Calculated properties

formula; space group; theory; formation energy from the elements [eV/atom]; expt.
indium gallium zinc oxide; P2/m; r2SCAN meta-GGA; -1.85; -
Ti₂₃Te₁₀; C2/m; GGA-PBEsol; -0.48; -
Cs₃Li₂CuTe₃; Pmmn; HSE06+D3; -1.07; -
Lu15W8TcO48; P2; r2SCAN meta-GGA; -3.17; -
Ag₃In₂(PO₄)₃; R-3c; HSE06 hybrid DFT; -1.72; -
ordered ZrCuGe₀.₅Si₀.₅; P2₁/m; r2SCAN meta-GGA; -0.68; -
dimanganese boride; P4/nmm; r2SCAN meta-GGA; -0.04; Mn2B (tetragonal, I4/mcm): formation enthalpy = -91.6 kJ/mol (298 K)
monocalcium aluminate; Pmmn; r2SCAN meta-GGA; -3.31; CaAl2O4 (orthorhombic): formation enthalpy = -2326 kJ/mol
Sr4La5In5Ta2O24; P1; r2SCAN meta-GGA; -2.97; -
LiGaSiO₄; Imma; r2SCAN meta-GGA; -2.48; -
barium zincate; Pnma; r2SCAN meta-GGA; -2.21; -
Y₂CI₂; P-3m1; r2SCAN+rVV10; -1.21; -
Nb₂MoO₃; P4/mmm; GGA-PBEsol; -1.88; -
LiBSe₂; P-4m2; r2SCAN+rVV10; -0.54; -
K2HgO2; I4/mmm; r2SCAN+D4; -1.21; -
lithium metaarsenate; Pnna; r2SCAN+rVV10; -1.74; -
TiSi2AsPS2; Pnma; r2SCAN meta-GGA; -0.71; -
Cs₆Pb₆Ti₄Si₂O₂₁; P-31m; r2SCAN meta-GGA; -2.38; -
La₃CSb; P4/mbm; r2SCAN meta-GGA; -0.72; -
Ni₅Pd₇; C2/m; r2SCAN meta-GGA; 0.01; -
MnNb₃O₆; C2/m; r2SCAN meta-GGA; -2.52; -
Al₂BiSb; I-42d; r2SCAN meta-GGA; -0.14; -
Hf3S; Cmcm; r2SCAN meta-GGA; -0.79; -
LaPd₅Si; P4/mmm; r2SCAN meta-GGA; -0.75; -